Simulation summary

Q: What does r2SCAN meta-GGA give for tetragonal MgAg2Se4 (space group I4_1/a) (remark: doubtful: the average over energy may be far from the value at the Fermi level itself, and can even change the other way)?
A: The DOS within ~0.4 eV of EF is 0.299 states/eV per atom.